formula	space group	theory	result
orthorhombic B1 K1 O5 Te1	Pna2$_{1}$	r2SCAN	magnetic moment 0.0 μB/atom
Ca2AsN3	Cmc21	r2SCAN	bulk modulus 111 GPa